Computed values

We ran transition-state theory on rev-vdW-DF2//r2SCAN+rVV10 on the reaction O-H* + Hf(MeCp)2Me2 → O-Hf(MeCp)2Me* + CH4 (Hf(MeCp)2Me2 = dimethylbis(methylcyclopentadienyl)hafnium) at a full inhibitor layer of butanethiol (bound by BuSH + OH* → C4H9S* + H2O; 3.3 per nm²) on OH-terminated amorphous HfO2 (6.7 OH nm⁻²) (1.19 nm² cell, gas at 10 Pa) (remark: not checked against measurements; a surface atom is drawn up, over an unknown barrier; an unconfirmed saddle; one patch of a glass that a learned potential made; with estimated vibrations) and found that its log10 of the net rate per site in s⁻¹, ignoring competing reactions (150 °C) is -20.5, its log10 of the net rate per site in s⁻¹, ignoring competing reactions (250 °C) is -17.2 and its log10 of the net rate per site in s⁻¹, ignoring competing reactions (350 °C) is -14.9.
When the reaction Et2S2 → C2H5S* + C2H5S* (Et2S2 = diethyl disulfide) on bare Cu(111) (0.88 nm² cell, gas at 10 Pa) is calculated with transition-state theory on rev-vdW-DF2//r2SCAN+rVV10 (remark: this method missed its lab check on sticking probabilities; crowded by its periodic images), the log10 of the net rate per site in s⁻¹, ignoring competing reactions (150 °C) is 4.4, the log10 of the net rate per site in s⁻¹, ignoring competing reactions (250 °C) is 4.3, the log10 of the net rate per site in s⁻¹, ignoring competing reactions (350 °C) is 4.3 and the log10 of the net rate per site in s⁻¹, ignoring competing reactions (450 °C) is 3.1.
When the reaction O-H* + Ru(tmm)(CO)3 → O-Ru(CO)3(tmm·H)* (Ru(tmm)(CO)3 = tricarbonyl(trimethylenemethane)ruthenium) at a full inhibitor layer of ethanol (bound by EtOH + OH* → C2H5O* + H2O; 5.6 per nm²), less one molecule per cell, on OH-covered Cu2O(100) (5.6 bridging OH per nm²), a model for native Cu oxide (1.43 nm² cell, gas at 10 Pa) is calculated with transition-state theory on rev-vdW-DF2//r2SCAN+rVV10 (remark: not checked against measurements; the product can fall back, so it assumes a further step that takes 1 s; with estimated vibrations), the log10 of the net rate per site in s⁻¹, ignoring competing reactions (150 °C) is -26.9, the log10 of the net rate per site in s⁻¹, ignoring competing reactions (250 °C) is -24.4 and the log10 of the net rate per site in s⁻¹, ignoring competing reactions (350 °C) is -22.7.
When the reaction [C6H4N3]* + Hf(NMe2)4 → NMe2* + [C6H4N3]Hf(NMe2)3 (Hf(NMe2)4 = tetrakis(dimethylamido)hafnium) at a full inhibitor layer of benzotriazole (bound by benzotriazole + OH* → C6H4N3* + H2O; 2.1 per nm²), less one molecule per cell, on amorphous SiO2 with 4.1 OH per nm² (1.45 nm² cell, gas at 10 Pa) is calculated with transition-state theory on ωB97M-V//r2SCAN+rVV10 (remark: not checked against measurements; an unconfirmed saddle; one patch of a glass that a learned potential made; the reference layer relaxed to a lower form; the slab has a lower form; with estimated vibrations), the log10 of the net rate per site in s⁻¹, ignoring competing reactions (150 °C) is 4.1, the log10 of the net rate per site in s⁻¹, ignoring competing reactions (250 °C) is 4.0 and the log10 of the net rate per site in s⁻¹, ignoring competing reactions (350 °C) is 3.3.